## CdI2-type nickel(IV) oxide
rVV10 results
formation energy: -0.87 eV/atom

## trigonal Co$_{2}$Al$_{2}$Pb (P$\bar{3}$m1, #164)
PET-OMat-S (machine-learned potential) results
formation energy: -0.04 eV/atom

## tetragonal NbPt$_{6}$Sn (P4/mmm, #123)
SCAN+rVV10 results
formation energy: -0.57 eV/atom

## trigonal CdHg$_{2}$Te$_{3}$ (P$\bar{3}$m1, #164)
r²SCAN results
formation energy: -0.16 eV/atom

## rhombohedral SmNaO$_{2}$ (R$\bar{3}$m, #166)
MACE-MPA-0 (machine-learned potential) results
formation energy: -2.67 eV/atom

## monoclinic Sr$_{3}$Al$_{2}$Cd$_{4}$ (C2/m, #12)
DFT-LDA results
formation energy: -0.35 eV/atom

## Ga2Al2AsSb3 (Fmm2), Aem2 order
DFT-LDA results
remark: doubtful: it includes the strain energy of another functional's geometry
formation energy: -0.19 eV/atom

## monoclinic Sc$_{4}$H$_{11}$F (Cm, #8)
r2SCAN+D3(BJ) results
formation energy: -0.90 eV/atom

## hexagonal RbKLiP (P6$_{3}$mc, #186)
PET-OMat-S (machine-learned potential) results
remark: doubtful: it relaxed to a cell whose proportions differ from the given one's by over 8%
formation energy: -0.31 eV/atom

## hexagonal ZrFe$_{6}$P$_{4}$ (P$\bar{6}$m2, #187)
r²SCAN results
formation energy: -0.50 eV/atom

## trigonal Zn$_{2}$Al$_{2}$Te$_{5}$ (P$\bar{3}$m1, #164)
HSE06+D3(BJ) results
remark: doubtful: it includes the strain energy of another functional's geometry
formation energy: -0.37 eV/atom

## TcPdO4 (P21/c)
SOGGA11 results
remark: doubtful: it includes the strain energy of another functional's geometry
formation energy: -0.60 eV/atom